compound	system	functional	remark	result
gas-phase reaction Mg(hmds)2 → Mg(hmds) + hmds	hmds: bis(trimethylsilyl)amido	ωB97M-V//PBE0-D3(BJ)	not checked against measurements	BDE at 298 K 420.1 kJ/mol; ΔG (298 K, 1 bar) 367 kJ/mol; ΔG (500 K, 1 bar) 326 kJ/mol; ΔG (700 K, 1 bar) 285 kJ/mol
GaMe3 adsorbed on bare C54-TiSi2(001)	adsorbed without dissociation, 0.64/nm²	optB88-vdW	not checked against measurements; the thin slab distorts; the surface is metastable, as it has a lower form; at best metastable, as a reacted form is lower in r2SCAN+rVV10	energy of adsorption, negative when adsorption is favorable -1.42 eV
gas-phase reaction MoOCl4 + Si(CH3)(OSiH3)3 → MoO(CH3)Cl3 + SiCl(OSiH3)3	second reactant: a molecular model of a methyl; surface modeled: a low-k organosilicate	PBE0-D3(BJ)//ωB97X-D3(BJ)	not checked against measurements	activation enthalpy ΔH‡ at 298 K for the singlet pathway from isolated reactants 161.5 kJ/mol
the gas-phase reaction SiCl3N(CH3)2 → SiCl3NCH3 + CH3	-	a collision-limit estimate on r2SCAN-D4//PBE0-D3(BJ) with Lindemann falloff	not checked against measurements	upper bound on the rate constant as log10(k/s⁻¹), 300 °C, 100 Pa N₂ -10.0